Calculated properties

When the 6-cation-layer rutile (P42/mnm) TiO2(100) slab in vacuum (2×2 surface unit cell, area 54 Å², HCl adsorbed on both sides, 3 on each) is calculated with r2SCAN on r2SCAN+rVV10 geometries (remark: not checked against measurements; these methods wrongly put other TiO2 phases below rutile), the energy relative to the bulk rutile (P42/mnm) phase and free HCl at 0 K is 59.5 meV per cation.